According to r2SCAN+rVV10//rev-vdW-DF2, N2H4* dissociation to 2 NH2* on the Mo(110) surface covered with 2.7 CH2CHCH2 per nm² (cell cross-section 1.12 nm^2) (remark: not checked against measurements) has a reaction energy relative to isolated adsorbed species, without coadsorbate interactions of -3.20 eV.